First-principles data

compound & symmetry & system & functional & largest paramagnetic-state d-shell local moment at long times [μB] & max. instantaneous d moment [μB] \\
\hline
RuCoNi2Al4 & P4/mmm & Ir substituting for Ru, 1 in 4 & PBEsol+DMFT & 0.323 & 1.344 \\